Calculated properties

ωB97M-V//ωB97X-D3(BJ) gives the gas-phase unimolecular decomposition of the IrBr(CO) cation to the IrBr cation and neutral CO (remark: not checked against measurements) a dissociation energy at 0 K of 2.19 eV.
ωB97M-V//ωB97X-D3(BJ) gives the gas-phase dissociation Sn(CH2tBu)Cl3⁺ → SnCl3 + CH2tBu⁺ (rearranged) (remark: not checked against measurements; the ion is at best metastable) a dissociation energy at 0 K of -0.40 eV.
ωB97M-V//ωB97X-D3(BJ) gives the separation of Au(OH)⁺ into Au⁺ and OH fragments in vacuum (remark: not checked against measurements) a dissociation energy at 0 K of 1.48 eV.
ωB97M-V//ωB97X-D3(BJ) gives ZnF2⁻(g) → ZnF⁻(g) + F(g) (remark: not checked against measurements) a dissociation energy at 0 K of 4.05 eV.
ωB97M-V//ωB97X-D3(BJ) predicts that the unimolecular decomposition Sn(OH)4⁻ → OH + Sn(OH)3⁻ in vacuum (remark: not checked against measurements) has a dissociation energy at 0 K of 1.79 eV.
ωB97M-V//ωB97X-D3(BJ) predicts that Zn(OH)⁺(g) → Zn(g) + OH⁺(g) (remark: not checked against measurements) has a dissociation energy at 0 K of 6.08 eV.
ωB97M-V//ωB97X-D3(BJ) predicts that the gas-phase dissociation WOCl4(PMe3)⁺ (in loosely held pieces) → WOCl4⁺ + PMe3 (remark: not checked against measurements) has a dissociation energy at 0 K of 3.01 eV.
ωB97M-V//ωB97X-D3(BJ) predicts that the gas-phase dissociation CuCp2⁺ (rearranged) → CuCp + Cp⁺ (remark: not checked against measurements) has a dissociation energy at 0 K of 4.07 eV.
ωB97M-V//ωB97X-D3(BJ) predicts that the OH⁺ + F dissociation pathway of isolated HOF⁺ (remark: not checked against measurements) has a dissociation energy at 0 K of 2.49 eV.
ωB97M-V//ωB97X-D3(BJ) gives the gas-phase dissociation Si(SiH3)F2⁻ → SiF2⁻ + SiH3 (remark: not checked against measurements) a dissociation energy at 0 K of 2.90 eV.
ωB97M-V//ωB97X-D3(BJ) predicts that the unimolecular decomposition of the isolated BH2(NH3) cation to BH2 + NH3⁺ (remark: not checked against measurements) has a dissociation energy at 0 K of 5.87 eV.
ωB97M-V//ωB97X-D3(BJ) gives the gas-phase dissociation Te(tBu)F⁻ → Te(tBu) + F⁻ (remark: not checked against measurements) a dissociation energy at 0 K of 1.29 eV.